DFT results

According to PET-OMAD-S (machine-learned potential), In2ZnSc [P4/mmm] has an E_f of -0.36 eV atom⁻¹.
According to hybrid DFT (HSE06), Ni2Ti [Fd-3m] (ε = +1.6% along [001], all other strain components zero) has a computed electronic band gap of 0.00 eV.
As measured, CaMoO4 (I41/a) has a refractive index of 1.974 (powellite, tetragonal, at 589 nm) and a size of the birefringence of 0.011 (powellite, at 589 nm). At the DFT-PBEsol level, scheelite-type calcium molybdate [I41/a] shows a wavenumber of the lowest-lying optical phonon at the Brillouin zone centre (negative if imaginary) of 104.6 cm⁻¹, an average electronic part of the relative permittivity of 4.079, a long-wavelength refractive index n_∞ averaged over polarisation directions of 2.020 and a signed birefringence (n_ε − n_ω) of 0.012.
According to hybrid DFT (HSE06), ZnMg2O3 [Immm] (shear strain of +1.2% between the [010] and [100] directions) has a computed minimum direct energy gap of 5.317 eV.
According to DFT (r2SCAN), Ir2Ru [P-3m1] has a mean density of states in a window of roughly ±0.2 eV centred on E_F of 0.868 states/eV per atom, a mean Fermi velocity ⟨v_F⟩ of 6.692 10⁵ m/s, a ħω_p (directional average) of 9.658 eV, a bare in-plane plasma frequency ω_p,ab of 10.10 eV, an ω_p ∥ c of 8.715 eV and a (ρλ)_avg over directions of 4.127 10⁻¹⁶ Ω m².
According to DFT-PBEsol, Ag4BrCl3 [Amm2] has a computed minimum direct energy gap of 1.005 eV.
According to DD-PBE0, RuO4 (ruthenium tetroxide) [C2/c] has a computed minimum direct energy gap of 5.598 eV.
According to HSE06+D3(BJ), GeBiTe2Se [C2] (-1% (001) biaxial strain) (remark: without LO-TO splitting) has a maximum zone-center phonon frequency (no LO-TO splitting) of 311 cm⁻¹.
According to MS-PBEl, OsCaO4 [I41/a] (remark: doubtful: it includes the strain energy of another functional's geometry) has an E_f of -1.51 eV atom⁻¹.
At the r2SCAN+SOC level, ZnCs2F5 [P4/mmm] (-1% (001) biaxial strain) shows a ΔE vs. the undeformed cell of 0.360 meV per atom and an average in-plane stress (tensile positive) of -0.306 GPa.
At the rVV10 level, rock-salt zirconium nitride [Fm-3m] (shear strain of +6.75% between the [001] and [110] directions) shows a wavenumber of the lowest-lying optical phonon at the Brillouin zone centre (negative if imaginary) of 457.5 cm⁻¹.
At the DFT-PBEsol level, CuMoNbTi [F-43m] shows an average volume per atom of 15.2 A^3/atom.